Compound  Case  Functional  Distance from the sheet's mid-plane [Å]  Bader charge of Zn [e]  Hirshfeld moment of Zn [μB]  Net spin moment [μB]  Shortest Zn-C distance [Å]
Zn adatom on substrate-free graphene with a V$_2$ (divacancy) defect  at its most stable site  r²SCAN+rVV10  0.01  0.97  0.00  0  1.92